Calculated properties

| crystal | symmetry | system | theory | remark | result |
|---|---|---|---|---|---|
| FeSb2 | Pnnm | (010) surface, 16.1 Å film | DFT (r2SCAN) | doubtful | E_vac − EF 4.80 eV |
| SrPd₅ | P6/mmm, No. 191 | - | DFT (r2SCAN) | - | density of electronic states g(E) within roughly 0.4 eV on either side of the Fermi level 0.814 states/eV per atom |
| W3Re | Immm | (010) surface, 8.9 Å film | DFT-LDA | doubtful: it includes the strain energy of another functional's geometry | surface energy 3.59 J m-2 |
| rhombohedral Sb | R3̄m, No. 166 | (0001) slab, 7.4 Å film | DFT (PBEsol) | - | density of electronic states g(E) within roughly 0.2 eV on either side of the Fermi level 0.122 states/eV per atom |
| KLi2PS4 | I-42m | (100) surface, 9.8 Å film | DFT (PBEsol) | - | ionization potential (IP) 5.63 eV |
| HfPtSe2Te2 | - | sheet | DFT-LDA | - | density of electronic states g(E) within roughly 0.4 eV on either side of the Fermi level 0.256 states/eV per atom |
| B19 MoIr | Pmma, No. 51 | (100) slab, 11.1 Å film | DFT (r2SCAN) | - | E_vac − EF 4.81 eV |
| ZrTi₃O₈ | Cmmm, No. 65 | - | DFT (r2SCAN) | - | lattice constant a 6.561 angstrom; unit-cell edge length b 6.623 angstrom; lattice constant c 6.075 angstrom |
| NbS₂Br₂ | P1̄, No. 2 | 2D form, 2 layers | rev-vdW-DF2 | - | EA 4.22 eV |
| YSc5N6 | P-3m1 | neutral Li interstitial, 36-atom cell | LAK | - | density of electronic states g(E) within roughly 0.4 eV on either side of the Fermi level 0.072 states/eV per atom |
| NaLiH₂ | P4/mmm, No. 123 | - | DFT (PBE) | - | average volume per atom 11.3 Å3/atom |
| Ti₂CuZnSi₄ | P4̄m2, No. 115 | Ta-on-Ti substitution, 25% Ta | optB88-vdW | - | density of electronic states g(E) within roughly 0.4 eV on either side of the Fermi level 0.230 states/eV per atom |
| LaSi₂NbO₈ | I4̄m2, No. 119 | - | SevenNet-l3i5 (machine-learned potential) | - | formation energy -2.76 eV atom⁻¹ |
| Mg₂SnSiN₄ | I4̄, No. 82 | neutral Si-on-Sn antisite defect, 32-atom cell | DFT (PBE) | - | computed width of the largest electronic gap close to EF 2.312 eV; computed occupied-unoccupied gap 2.312 eV |
| InGaAlAs₃ | Imm2, No. 44 | (100) slab, 4.1 Å film | HSE06@PBE | - | EA 3.40 eV |
| GeSb₂Te₄ | R3m, No. 160 | neutral native Ge interstitial, 28-atom cell, from the pure elements | rev-vdW-DF2 | - | defect formation energy 1.65 eV |